Computed values

crystal & symmetry & case & method & remark & result & experimental value \\
\hline
HfSc$_3$H$_8$ & No. 139 & - & DFT-r2SCAN & - & formation energy -0.72 eV per atom & - \\
Mo$_3$Sr$_4$O$_{10}$ & No. 139 & - & DFT-r2SCAN & - & formation energy -2.68 eV per atom & - \\
Cu$_5$I$_2$O$_{12}$ & No. 12 & - & r²SCAN+U & - & formation energy -0.54 eV per atom & - \\
Zr2FePt & Pmma & - & DFT-r2SCAN & the magnetic order is undecided & largest atomic moment 2.54 μB; magnetisation 0.25 T; size of the spin polarisation at Fermi level 6 %; lead of parallel spins over the best other order 2 meV per magnetic atom & - \\
BCN & No. 44 & - & DFT-r2SCAN & - & net magnetic moment 0.00 μB per atom & - \\
Cu$_2$MnCr$_2$WSr$_3$ & No. 156 & - & DFT-r2SCAN & - & density 5.36 g/cm³; energy above competing phases 531 meV/atom; cohesive energy 3.00 eV/atom; states at Fermi level 0.54 per eV per atom & - \\
AlGa$_4$As$_5$ & No. 82 & - & DFT-r2SCAN & - & formation energy -0.49 eV per atom & - \\
A15 CrNb$_3$ & - & - & DFT-r2SCAN & - & density 7.97 g/cm³; cohesive energy 5.60 eV/atom; states at Fermi level 1.044 per eV per atom & - \\
chromium orthoniobate (CrNbO$_4$) & No. 109 & - & r²SCAN+U & - & largest atomic moment 2.41 μB; magnetisation 0.00 T; lead of parallel spins over the best other order -0.5 meV per magnetic atom & - \\
Zr$_3$HfTh$_2$Se$_6$S$_6$ & No. 1 & - & r²SCAN+rVV10 & - & exfoliation energy 17.4 meV/Å² & - \\
ZrAu$_2$PtO$_5$ & No. 6 & - & DFT-r2SCAN & - & largest atomic moment 0.12 μB; magnetisation 0.01 T; size of the spin polarisation at Fermi level 33 %; lead of parallel spins over the best other order 17 meV per magnetic atom & - \\
RuBi$_6$O$_{12}$ & No. 2 & - & DFT-r2SCAN & - & density 9.02 g/cm³; energy above competing phases 25 meV/atom; cohesive energy 4.06 eV/atom; states at Fermi level 0.17 per eV per atom & - \\
SrCO3 & P-62m & - & DFT-r2SCAN & - & bulk modulus 84 GPa & SrCO3 (strontianite (aragonite type), Pnma): bulk modulus = 59 GPa (single crystal, 298 K, adiabatic, from single-crystal stiffnesses, Brillouin spectroscopy) \\
CoPo$_2$(0001) slab & No. 164 & no spin & r²SCAN+rVV10 & - & surface energy 0.33 J/m² & - \\
Ba6SrBr14 & R-3 & - & DFT-r2SCAN & - & density 4.25 g/cm³; energy above competing phases 6 meV/atom; cohesive energy 4.08 eV/atom & - \\
Pd$_{14}$CoTh$_4$Y & No. 12 & - & DFT-r2SCAN & - & shear modulus 51 GPa; Young's modulus 136 GPa & - \\